{"formula": "Cu2HgSiSe2S2", "sg": "Fmm2", "xc": "PET-MAD-S 1.6 (machine-learned potential)", "Voigt–Reuss–Hill shear modulus [GPa]": 26.05, "isotropic Young's modulus in the Voigt–Reuss–Hill (VRH) scheme [GPa]": 69.06, "ω_max(Γ) of the simulation cell [cm-1]": 450.0, "energy relative to the composition-weighted average of Cu₂HgSiS₄ and Cu₂HgSiSe₄ in their I4̄2m forms [meV atom⁻¹]": 6.912, "Poisson's ratio ν_H in the Hill approximation": 0.325, "polycrystalline P-wave velocity [km/s]": 4.184}
{"formula": "Nb5Fe", "sg": "P4/mmm", "xc": "HSEsol", "calculated energy gap [eV]": 0.0}
{"formula": "Pb₄Cr", "sg": "Im3̄m", "xc": "DFT-LDA", "remark": "not the ground state", "average volume per atom [Å³ per atom]": 27}
{"formula": "CuAuZr₂", "sg": "P4/mmm", "xc": "DFT (PBEsol)", "lowest q = 0 optical phonon frequency ν_opt (minus sign if imaginary) [cm-1]": 61.98}
{"formula": "SnMgSe₂", "sg": "P3̄m1", "case": "on the lattice of MgGeSe2", "xc": "vdW-DF-cx", "calculated E_g^dir [eV]": 0.386}
{"formula": "AuHgPd₂Sc₂", "sg": "Amm2", "xc": "WC", "formation energy [eV atom⁻¹]": -0.8}
{"formula": "ZnHg₄S₄Se", "sg": "R3m", "xc": "HISS", "calculated energy gap [eV]": 1.1}
{"formula": "Sc₂Se₂Te", "sg": "Immm", "xc": "HSE06 hybrid DFT", "calculated E_g^dir [eV]": 2.118}
{"formula": "LiCaZn4Ga2Al2", "sg": "C222", "xc": "optPBE-vdW", "density of states within about 0.4 eV of the Fermi energy [states/eV per atom]": 0.375}
{"formula": "BaCaBeSb2", "sg": "Cmc21", "case": "-0.8% biaxial strain in the (100) plane", "xc": "DFT (PBEsol)", "lowest q = 0 optical phonon frequency ν_opt (minus sign if imaginary) [cm-1]": 53.93}
{"formula": "SrCu2O3", "sg": "Cmmm", "case": "at 10 GPa", "xc": "DFT (PBEsol)", "density of states within about 0.4 eV of the Fermi energy [states/eV per atom]": 0.294, "ω_max(Γ) of the simulation cell [cm-1]": 653.7}
{"formula": "Sc3As2S", "sg": "Immm", "case": "-3% biaxial strain in the (100) plane", "xc": "HSE06 hybrid DFT", "lowest q = 0 optical phonon frequency ν_opt (minus sign if imaginary) [cm-1]": 120.7}